{"formula": "intermetallic MnPd6Bi", "sg": "P4/mmm, #123", "case": "neutral bismuth vacancy defect (Vac_Bi), 32 atoms/cell", "xc": "r2SCAN", "mean outward relaxation of the nearest neighbours around the defect [Å]": -0.059, "largest atomic shift in the host crystal [Å]": 0.115}
{"formula": "NaAgF6", "sg": "R-3", "case": "neutral Na vacancy, 32-atom cell", "xc": "r2SCAN", "mean outward relaxation of the nearest neighbours around the defect [Å]": -0.004, "largest atomic shift in the host crystal [Å]": 0.040}
{"formula": "CsGeBrI2", "sg": "P1, #1", "case": "neutral germanium vacancy defect (Vac_Ge), 30 atoms/cell", "xc": "PBEsol", "mean outward relaxation of the nearest neighbours around the defect [Å]": 0.098, "largest atomic shift in the host crystal [Å]": 0.324}
{"formula": "intermetallic NbWCr2", "sg": "P4/mmm, #123", "case": "neutral tungsten vacancy defect (Vac_W), 32 atoms/cell", "xc": "r2SCAN", "mean outward relaxation of the nearest neighbours around the defect [Å]": 0.015, "largest atomic shift in the host crystal [Å]": 0.042}
{"formula": "ordered Sn0.125Ge0.75Si0.125", "sg": "Cm, #8", "case": "neutral silicon vacancy defect (Vac_Si), 32 atoms/cell", "xc": "r2SCAN", "mean outward relaxation of the nearest neighbours around the defect [Å]": -0.223, "largest atomic shift in the host crystal [Å]": 0.340}
{"formula": "intermetallic Mg2Zn3Al", "sg": "R-3m, #166", "case": "neutral magnesium vacancy defect (Vac_Mg), 24 atoms/cell", "xc": "r2SCAN", "mean outward relaxation of the nearest neighbours around the defect [Å]": -0.012, "largest atomic shift in the host crystal [Å]": 0.131}
{"formula": "intermetallic Ru3CoRh2Al6", "sg": "Cmmm, #65", "case": "neutral aluminum vacancy defect (Vac_Al) (14-fold site), 36 atoms/cell", "xc": "r2SCAN", "mean outward relaxation of the nearest neighbours around the defect [Å]": -0.023, "largest atomic shift in the host crystal [Å]": 0.089}
{"formula": "Cd4HgS2Se3", "sg": "Cm, #8", "case": "neutral selenium vacancy defect (Vac_Se) (next to 4 Cd), 30 atoms/cell", "xc": "r2SCAN", "mean outward relaxation of the nearest neighbours around the defect [Å]": -0.345, "largest atomic shift in the host crystal [Å]": 0.681}
{"formula": "zinc vanadium manganese oxide (Zn2V3MnO8)", "sg": "C2/m, #12", "case": "neutral vanadium vacancy defect (Va_V) (site 1 of 2), 28 atoms/cell", "xc": "PBEsol", "mean outward relaxation of the nearest neighbours around the defect [Å]": 0.143, "largest atomic shift in the host crystal [Å]": 0.258}
{"formula": "KNaGeO3", "sg": "Pna21", "case": "neutral O vacancy (site 2 of 3), 48-atom cell", "xc": "r2SCAN", "mean outward relaxation of the nearest neighbours around the defect [Å]": -0.200, "largest atomic shift in the host crystal [Å]": 0.206}
{"formula": "Ag5Cu4", "sg": "P-3m1", "case": "neutral Cu vacancy (next to 3 Ag and 9 Cu), 36-atom cell", "xc": "r2SCAN", "mean outward relaxation of the nearest neighbours around the defect [Å]": -0.036, "largest atomic shift in the host crystal [Å]": 0.084}
{"formula": "Hf3NbAl8", "sg": "R3m", "case": "neutral Nb-on-Al antisite (site 2 of 4), 48-atom cell", "xc": "r2SCAN", "mean outward relaxation of the nearest neighbours around the defect [Å]": 0.002, "largest atomic shift in the host crystal [Å]": 0.039}